- cubic TaN(100) + 20.8 H/nm² (adsorbed on the bare surface), reaction H(g) → H(surface), 0.77 nm² cell: rev-vdW-DF2//r²SCAN+rVV10 (remark: not checked against measurements; a rebuilt layer, which a real surface needn't reach; r2SCAN+rVV10's magnetism here may be an artefact; the slab may be too thin; the starting surface has a lower form) ΔEr averaged over coverage from 0 to this value -2.80 eV
- initially bare Si(100), with buckled dimers (p(2×2)), after adsorbing 6.8 I per nm², reaction HI(g) → I(surface) + 1/2 H2(g), 1.18 nm² cell: HSE06//r²SCAN+rVV10 (remark: r2SCAN+rVV10 missed its lab check on metals) ΔEr averaged over coverage from 0 to this value -1.59 eV
- initially bare α-Al2O3(1-102), after replacing 6.6 O per nm² by S, reaction O(surface) + H2S(g) → S(surface) + H2O(g), 1.22 nm² cell: (RPA+rSE)@PBEsol//r²SCAN+rVV10 (remark: not checked against measurements; a rebuilt layer, which a real surface needn't reach) ΔEr averaged over coverage from 0 to this value 0.91 eV
- Br-for-H exchanged 4H-SiC(0001) (9.2 per nm²) starting from one H on every top Si, reaction H(surface) + HBr(g) → Br(surface) + H2(g), 0.98 nm² cell: (RPA+rSE)@PBEsol//r²SCAN+rVV10 (remark: r2SCAN+rVV10 missed its lab check on metals; a rebuilt layer, which a real surface needn't reach; on the hexagonally stacked one of this polytype's two terraces) ΔEr averaged over coverage from 0 to this value -0.44 eV
- Mo(100) slab, initially bare, with Br surface coverage of 7.6 atoms per square nanometre, reaction 1/2 Br2(g) → Br(surface), 0.79 nm² cell: RPBE//r²SCAN+rVV10 (remark: r2SCAN+rVV10 missed its lab check; r2SCAN+rVV10's magnetism here may be an artefact) ΔEr averaged over coverage from 0 to this value -2.23 eV, mean differential reaction energy over the coverage step from 5.1 per nm² to this coverage -1.65 eV
- Ge(100)(2×1)-H (one H atop each dimer atom) with 1.6 Br per nm² substituted for H, reaction H(surface) + HBr(g) → Br(surface) + H2(g), 1.28 nm² cell: HSE06//r²SCAN+rVV10 (remark: r2SCAN+rVV10 missed its lab check on metals) ΔEr averaged over coverage from 0 to this value -0.69 eV, mean differential reaction energy over the coverage step from 0.8 per nm² to this coverage -0.69 eV
- diamond(100)-(2×1), with one H on each dimer atom, after replacing 7.9 H per nm² by Cl, reaction H(surface) + 1/2 Cl2(g) → Cl(surface) + 1/2 H2(g), 1.01 nm² cell: rev-vdW-DF2//r²SCAN+rVV10 (remark: r2SCAN+rVV10 missed its lab check on metals) ΔEr averaged over coverage from 0 to this value -0.19 eV
- Br-substituted m-WO₃(001), initially bare, with 5.5 O per nm² removed and 2 Br added for each, reaction O(surface) + Br2(g) → 2 Br(surface) + 1/2 O2(g), 1.08 nm² cell: rev-vdW-DF2//r²SCAN+rVV10 (remark: not checked against measurements; a rebuilt layer, which a real surface needn't reach) ΔEr averaged over coverage from 0 to this value 1.30 eV
- Rh(111) slab, initially bare, with F surface coverage of 12.1 atoms per square nanometre, reaction HF(g) → F(surface) + 1/2 H2(g), 0.75 nm² cell: RPBE//r²SCAN+rVV10 (remark: r2SCAN+rVV10 missed its lab check; a rebuilt layer, which a real surface needn't reach; r2SCAN+rVV10's magnetism here may be an artefact) ΔEr averaged over coverage from 0 to this value 0.75 eV
- Nb(110) slab, initially bare, with N surface coverage of 3.3 atoms per square nanometre, reaction NH3(g) → N(surface) + 3/2 H2(g), 0.92 nm² cell: r²SCAN+rVV10 (remark: this method missed its lab check) ΔEr averaged over coverage from 0 to this value -2.12 eV
- Pd(100) slab, initially bare, with Cl surface coverage of 19.8 atoms per square nanometre, reaction Cl(g) → Cl(surface), 1.21 nm² cell: rev-vdW-DF2//r²SCAN+rVV10 (remark: r2SCAN+rVV10 missed its lab check; a rebuilt layer, which a real surface needn't reach; its electronic state is in doubt; r2SCAN+rVV10's magnetism here may be an artefact) ΔEr averaged over coverage from 0 to this value -2.51 eV
- Ir(111) surface with a quarter monolayer of fcc-hollow O ((2×2) ordered) after taking up 3.9 F per nm², reaction 1/2 F2(g) → F(surface), 1.02 nm² cell: r²SCAN+rVV10 (remark: this method missed its lab check) ΔEr averaged over coverage from 0 to this value -2.71 eV